Simulation summary

BaReF6 in R-3m, (11-20) surface, 3.7 Å film | r2SCAN+rVV10 | electron affinity (EA) 3.2 eV
rhombohedral potassium tantalum oxide (11-20) in R-3, no. 148, 8.1 Å film | HISS | electron affinity (EA) 1.5 eV
rhombohedral barium zirconium oxide (11-20) in R-3c, no. 167, 11.8 Å film | r2SCAN | electron affinity (EA) 2.1 eV
tetragonal Ag2KO4V (100) in I-42m, no. 121, 11.6 Å film | r2SCAN | electron affinity (EA) 4.1 eV
tetragonal ordered In0.4Ga0.6P (100) in I-4m2, no. 119, 5.9 Å film | optB88-vdW | electron affinity (EA) 5.0 eV
CdPb4Te5, (100)-oriented film, about 8 Å thick ({322} on the underlying cubic axes) | PBEsol+D3(BJ) | electron affinity (EA) 4.1 eV
monoclinic ordered Cd0.6Zn0.4S (100) in C2, no. 5, 4.5 Å film | HSE06 | electron affinity (EA) 3.8 eV
tetragonal In2N4ScY (100) in I-4m2, no. 119, 7.1 Å film | r2SCAN | electron affinity (EA) 2.9 eV
ZnCN2 in I-42d, (110) surface, 12.4 Å film | r2SCAN | electron affinity (EA) 2.8 eV
cubic H6KRhSr (110) in F-43m, no. 216, 10.8 Å film | mBEEF | electron affinity (EA) 1.8 eV
monoclinic Ba5Bi2O2 (110) in C2/m, no. 12, 10.3 Å film | LDA | electron affinity (EA) 3.1 eV
monoclinic AlCdCuTe3 (010) in Cm, no. 8, 8.7 Å film | PBEsol | electron affinity (EA) 4.0 eV
monoclinic ordered W0.4Mo0.6S1.2Se0.8 in Cm, no. 8, ultrathin sheet, 1 layer | EV93 | electron affinity (EA) 3.6 eV
Ca2RhF8 in C2/m, (001) surface, 12.7 Å film | HSE06 | electron affinity (EA) 5.9 eV
orthorhombic zinc germanium dinitride (010) in Pna21, no. 33, 12.8 Å film | LAK | electron affinity (EA) 4.0 eV
rhombohedral As3In5NSb (11-20) in R3m, no. 160, 4.2 Å film | SG4 | electron affinity (EA) 3.6 eV